Simulation summary

Sn6SiO8 [P63mc]
functional: r²SCAN
density: 5.23 g/cm³
energy above competing phases: 38 meV/atom
cohesive energy: 4.78 eV/atom

RbCaVO4 [P21/m]
functional: r²SCAN
net moment: 0.00 μB/atom

Sn11OsO24 [Pmmm]
functional: r²SCAN
density: 7.23 g/cm³
energy above competing phases: 10 meV/atom
cohesive energy: 4.91 eV/atom

KBa4O5 [Immm]
functional: r2SCAN+rVV10
energy of formation: -2.45 eV/atom

KPrSiSe4 [P21]
functional: r²SCAN
bulk modulus: 22 GPa

ZnIn4P4S [R3m]
functional: r²SCAN
remark: no self-trapped carrier was found
hole self-trapping energy: 0.00 eV

GdTe3 [Cmcm]
functional: r²SCAN
net moment: 0.00 μB/atom

CsSnSbTe3 [P21/m], light: sun, lifetime: 1, gap: G0W0, bands: semilocal
functional: a photovoltaic cell's simulation (drift-diffusion, with G0W0's gap and AMSET on r2SCAN's bands)
cell efficiency in sunlight: 11.6 %
open-circuit voltage in sunlight: 0.51 V
short-circuit current per watt in sunlight: 317 mA/W
fill factor in sunlight: 71 %